orthorhombic Ti3N2 [No. 63] was studied in r2SCAN, where its density equals 5.07 g/cm³, its energy above competing phases equals 54 meV/atom, its cohesive energy equals 6.35 eV/atom and its states at Fermi level equals 0.65 per eV per atom.